Simulation summary

Task: estimate the DFT (r2SCAN) result for CuZn2AlSe4 in I-42m.
Answer: EFG tensor eigenvalue Vzz for Se -7.24 ×10²¹ V/m² and (Vxx − Vyy)/Vzz at the Se site 0.81

Q: What does DFT (r2SCAN) give for orthorhombic Ga1 Pt1 V1 in Cmmm?
A: The EFG tensor eigenvalue Vzz for Ga is -0.43 ×10²¹ V/m², the (Vxx − Vyy)/Vzz at the Ga site is 0.99, the Ga quadrupolar coupling magnitude is 1.77 MHz and the highest ν_NQR(Ga) is 1.02 MHz.

Task: estimate the r²SCAN+rVV10 result for tetragonal Be1 Sn1 Te4 Tl2 in I-42m.
Answer: EFG tensor eigenvalue Vzz for Sn -1.19 ×10²¹ V/m², (Vxx − Vyy)/Vzz at the Sn site 0.00, EFG tensor eigenvalue Vzz for Te 42.1 ×10²¹ V/m² and (Vxx − Vyy)/Vzz at the Te site 0.21

Task: estimate the DFT (r2SCAN) result for RhZnGa in C2/m.
Answer: EFG tensor eigenvalue Vzz for Ga -4.60 ×10²¹ V/m², (Vxx − Vyy)/Vzz at the Ga site 0.70, Ga quadrupolar coupling magnitude 19.0 MHz and highest ν_NQR(Ga) 10.3 MHz

Q: What does r²SCAN+rVV10 give for monoclinic Ba1 Br6 Cd1 Rb2 in P21/c?
A: The EFG tensor eigenvalue Vzz for Rb is -1.96 ×10²¹ V/m², the (Vxx − Vyy)/Vzz at the Rb site is 0.30, the Rb quadrupolar coupling magnitude is 6.32 MHz, the highest ν_NQR(Rb) is 3.21 MHz, the EFG tensor eigenvalue Vzz for Ba is 1.52 ×10²¹ V/m² and the (Vxx − Vyy)/Vzz at the Ba site is 0.28.

Task: estimate the DFT (r2SCAN) result for trigonal Co1 Ga1 I1 O6 in P-31c.
Answer: EFG tensor eigenvalue Vzz for Co 9.40 ×10²¹ V/m², (Vxx − Vyy)/Vzz at the Co site 0.00, Co quadrupolar coupling magnitude 95.4 MHz, highest ν_NQR(Co) 20.4 MHz, EFG tensor eigenvalue Vzz for Ga 2.77 ×10²¹ V/m² and (Vxx − Vyy)/Vzz at the Ga site 0.00

Task: estimate the DFT (r2SCAN) result for trigonal K1 La1 Mo2 O8 in P-3m1.
Answer: EFG tensor eigenvalue Vzz for K -1.98 ×10²¹ V/m², (Vxx − Vyy)/Vzz at the K site 0.00, K quadrupolar coupling magnitude 2.89 MHz, highest ν_NQR(K) 1.45 MHz, EFG tensor eigenvalue Vzz for La -14.8 ×10²¹ V/m² and (Vxx − Vyy)/Vzz at the La site 0.00

Q: What does DFT (r2SCAN) give for orthorhombic Ag1 La1 Pd1 Y1 in Amm2?
A: The EFG tensor eigenvalue Vzz for Pd is -10.8 ×10²¹ V/m², the (Vxx − Vyy)/Vzz at the Pd site is 0.87, the Pd quadrupolar coupling magnitude is 173 MHz, the highest ν_NQR(Pd) is 46.8 MHz, the EFG tensor eigenvalue Vzz for Ag is 7.06 ×10²¹ V/m² and the (Vxx − Vyy)/Vzz at the Ag site is 0.38.

Q: What does DFT (r2SCAN) give for tetragonal Cr1 O1 P1 Si1 in P4/nmm?
A: The EFG tensor eigenvalue Vzz for P is -4.83 ×10²¹ V/m², the (Vxx − Vyy)/Vzz at the P site is 0.12, the EFG tensor eigenvalue Vzz for O is -4.87 ×10²¹ V/m², the (Vxx − Vyy)/Vzz at the O site is 0.05, the O quadrupolar coupling magnitude is 3.01 MHz and the highest ν_NQR(O) is 0.904 MHz.

Task: estimate the r²SCAN+rVV10 result for monoclinic At2 Cd1 O2 Pb2 in C2/m.
Answer: EFG tensor eigenvalue Vzz for Cd -19.2 ×10²¹ V/m², (Vxx − Vyy)/Vzz at the Cd site 0.20, EFG tensor eigenvalue Vzz for Pb -30.8 ×10²¹ V/m², (Vxx − Vyy)/Vzz at the Pb site 0.68, EFG tensor eigenvalue Vzz for O -1.74 ×10²¹ V/m² and (Vxx − Vyy)/Vzz at the O site 0.96

Q: What does DFT (r2SCAN) give for hexagonal Al3 Pd2 Rh1 Zr3 in P-62m?
A: The EFG tensor eigenvalue Vzz for Zr is 1.92 ×10²¹ V/m², the (Vxx − Vyy)/Vzz at the Zr site is 0.39, the Zr quadrupolar coupling magnitude is 8.17 MHz, the highest ν_NQR(Zr) is 2.38 MHz, the EFG tensor eigenvalue Vzz for Rh is 4.60 ×10²¹ V/m² and the (Vxx − Vyy)/Vzz at the Rh site is 0.00.

Task: estimate the r²SCAN+U result for Y2NpPuO8 in P-1.
Answer: EFG tensor eigenvalue Vzz for Y -1.86 ×10²¹ V/m² and (Vxx − Vyy)/Vzz at the Y site 0.51

Task: estimate the r²SCAN+rVV10 result for monoclinic C9H12O3S in P21.
Answer: EFG tensor eigenvalue Vzz for S 16.1 ×10²¹ V/m², (Vxx − Vyy)/Vzz at the S site 0.57, S quadrupolar coupling magnitude 27.0 MHz and highest ν_NQR(S) 14.2 MHz

Q: What does DFT (r2SCAN) give for rhombohedral O8 Pb1 Rb2 Se2 in R-3m?
A: The EFG tensor eigenvalue Vzz for Rb is -3.10 ×10²¹ V/m², the (Vxx − Vyy)/Vzz at the Rb site is 0.00, the Rb quadrupolar coupling magnitude is 10.0 MHz, the highest ν_NQR(Rb) is 5.00 MHz, the EFG tensor eigenvalue Vzz for Pb is -13.6 ×10²¹ V/m² and the (Vxx − Vyy)/Vzz at the Pb site is 0.00.

Task: estimate the DFT (r2SCAN) result for rhombohedral Al3 Co1 Zr2 in R-3m.
Answer: EFG tensor eigenvalue Vzz for Zr -0.53 ×10²¹ V/m², (Vxx − Vyy)/Vzz at the Zr site 0.41, Zr quadrupolar coupling magnitude 2.24 MHz, highest ν_NQR(Zr) 0.653 MHz, EFG tensor eigenvalue Vzz for Co 2.31 ×10²¹ V/m² and (Vxx − Vyy)/Vzz at the Co site 0.18

Task: estimate the r²SCAN+rVV10 result for tetragonal Cs5 In1 P4 Se12 in P42/m.
Answer: EFG tensor eigenvalue Vzz for In -7.64 ×10²¹ V/m², (Vxx − Vyy)/Vzz at the In site 0.24, In quadrupolar coupling magnitude 143 MHz and highest ν_NQR(In) 23.7 MHz